First-principles data

At the r²SCAN ΔSCF on r²SCAN+rVV10 geometries level, a surface Ru atom (bonded to 9 Ru, and to C of the adsorbate; 1.2 Å below the adsorbate-free surface's top heavy atom; one of 2 alike) beside reacted GaMe3 (split into CH3Ga (on Ru) and 2 × CH3 (on Ru)) on (2×2)-O_hcp/Ru(0001) at θ_O = 0.25 (0.99 nm⁻² coverage) (remark: its lab check passed, but had no case like this; other products may be lower) shows a Ru 3d5/2 core-level binding energy (CLBE, Fermi-level reference, aligned to one measured peak) of 279.63 eV, a ΔEB(Ru 3d5/2) relative to the substrate line of -0.37 eV, a Ru 3d5/2 initial-state shift vs. the substrate line of -0.32 eV and a ΔBE_final(Ru 3d5/2) vs. substrate peak of -0.05 eV.
According to PBEsol ΔSCF on r²SCAN+rVV10 geometries, a surface Ru atom (bonded to H, 6 Al and 4 Ru; 0.1 Å above the adsorbate-free surface's top heavy atom; one of 2 alike) beside adsorbed atomic H on clean RuAl(110) (1.00 nm⁻² coverage) (remark: its lab check passed, but had no case like this; its calibration, in a metal, may not carry over) has a Ru 3d5/2 core-level binding energy (CLBE, Fermi-level reference, aligned to one measured peak) of 278.64 eV.